Q: What does DFT-r2SCAN give for Pt substituting for Ni (site 1 of 4) in Ti4Ni4Ge3Si5 (Pm) (1 in 8)?
A: The unit-cell parameter a is 5.824 Å, the b lattice parameter is 3.032 Å, the cell parameter along the c axis is 13.19 Å, the average distance from the dopant site to its 6 nearest neighbors is 2.514 Å and the volume change per atom is 1.597 %.

Q: What does DFT-PBEsol give for a tetragonal Ir2PtTi3(1 0 1) slab (P4/mmm) (11.1 Å film)?
A: The computed band gap Eg is 0.00 eV.